Crystal; Space group; Case; Functional; Remark; Result
trigonal Ga₂TeSe; P3m1; free-standing 2D crystal, 4-layer slab; PBEsol+D3(BJ); doubtful; conduction band minimum below the vacuum level 3.81 eV
rhombohedral WS₂; -; free-standing 2D crystal, 2-layer slab; DFT-LDA; doubtful; conduction band minimum below the vacuum level 4.08 eV
orthorhombic Pd₂GeSi; Pmc2₁; -; AM05; doubtful: it includes the strain energy of another functional's geometry; formation energy from the elements -0.55 eV/atom
ScN; -; (110)-oriented slab, about 10 Å thick, with titanium in place of the outermost scandium; DFT (PBEsol); -; "average nearest-neighbour interatomic distance 2.079 Å; thickness excluding van der Waals radii 7.654 Å; substituent–host nearest-neighbor distance in the film 1.989 Å"